Computed values

* BaMgBiSb (I4/mmm): r2SCAN+rVV10 B_0 37 GPa
* Hf₆FeSe₂ (P6̄2m): DFT (r2SCAN) distance between the nearest hafnium and iron atoms 2.53 angstrom, distance between the nearest hafnium and selenium atoms 2.85 angstrom
* Nd3RuO7 (Amm2): r2SCAN shifted to the HSE06 gap refractive index at 589 nm for light polarized along a 2.42, refractive index for 589 nm light polarised parallel to the b-axis 2.44, real part of the refractive index for E ∥ c at 589 nm 2.40
* La3Y4 (I4/mmm): DFT (r2SCAN) E_form 0.03 eV atom⁻¹
* Nd₃CuGeS₇ (P6₃): DFT (r2SCAN) Bader volume averaged over Nd sites 18.8 Å3, Bader volume averaged over Cu sites 13.1 Å3, Bader volume averaged over Ge sites 11.9 Å3, Bader volume averaged over S sites 26.0 Å3
* ScPd9Te2 (P4/mmm): DFT (r2SCAN) E_form -0.40 eV atom⁻¹
* Nb₃₂N₃ (P2/m): DFT (r2SCAN) number of electrons in occupied 4d states per Nb atom 4.1, DOS-weighted average of E − E_F over occupied Nb 4d states -1.72 eV, number of electrons in occupied 2p states per N atom 4.0, DOS-weighted average of E − E_F over occupied N 2p states -5.72 eV
* Cu₅AgAu₄ (P4/mmm): DFT (r2SCAN) Bader volume averaged over Cu sites 11.3 Å3, Bader volume averaged over Ag sites 16.4 Å3, Bader volume averaged over Au sites 18.0 Å3